Computed values

Within r2SCAN, NbTaC (space group P3m1, no. 156) is found to have a density of electronic states g(E) within roughly 0.4 eV on either side of the Fermi level of 0.296 states/eV per atom.

Ni₉Pt₂Mn (space group P2/m, no. 10) was studied in PBEsol, where its lattice parameter a equals 5.053 Å, its b lattice parameter equals 3.568 Å and its unit-cell edge length c equals 7.992 Å.